Calculated properties

## BaPbCu4O4 [I-4m2]
HSE06 results
remark: doubtful: the cell and its end members may not have kept one structure
BaCu2O2–PbCu2O2 mixing energy (I41/amd endmembers as reference): -4.912 meV/atom